Computed values

* unsupported (101) nanosheet comprising 6 cationic layers of t-Hf₀.₅Zr₀.₅O₂ (P42/nmc), indexed on a 3.6 × 3.6 × 5.2 Å cell, Hf and Zr in alternate planes, bare, doped with 1 Ce for Hf per 45 Å² cell, dopants in the middle layers: PBEsol on r2SCAN+rVV10 geometries (remark: not checked against measurements) dopant solution energy per Ce atom, fluorite CeO₂ consumed and monoclinic HfO₂ released 0.228 eV per Ce, absolute change in vacuum-level offset upon doping 0.00 eV
* anatase TiO₂ (101) (bulk I41/amd, free-standing slab, 6 cation layers), 2x1 cell, bare film, Ce-doped at 1 Ti sites, cell area 39 Å², dopants in the 2nd cation layer: r2SCAN on r2SCAN+rVV10 geometries (remark: not checked against measurements) solution energy (taking up fluorite CeO2 and giving off rutile TiO2) 1.985 eV per Ce, doping-induced change in the vacuum level difference (dopant-side surface minus opposite surface) 0.00 eV
* m-ZrO₂ (001) slab in vacuum (P21/c, 6 cation layers), 2×1 cell, bare, 1 Ce_Zr per 54 Å² cell, dopants in the middle layers: r2SCAN+rVV10 (remark: not checked against measurements) dopant solution energy per Ce atom, fluorite CeO₂ consumed and monoclinic ZrO₂ released 0.487 eV per Ce, absolute change in vacuum-level offset upon doping 0.08 eV